compound & space group & case & functional & workfunction [eV] \\
\hline
Pt2CdZn & - & (110) film, about 8 Å thick, with In for the outermost Cd & DFT (LDA) & 4.90 \\
Hf1 Si1 V1 & P4/nmm & (100)-oriented surface, d$_{slab}$ = 5.4 Å & DFT-PBEsol & 4.18 \\